First-principles data

crystal, space group, method, electric field gradient V_zz at K [×10²¹ V/m²], K-site field-gradient asymmetry parameter, absolute value of eQV_zz/h at the potassium nucleus [MHz], maximum potassium nuclear quadrupole resonance (NQR) frequency [MHz], electric field gradient V_zz at Mg [×10²¹ V/m²], Mg-site field-gradient asymmetry parameter
triclinic K2MgPu3O12, P-1, r²SCAN+U, 0.31, 0.79, 0.445, 0.244, 0.54, 0.89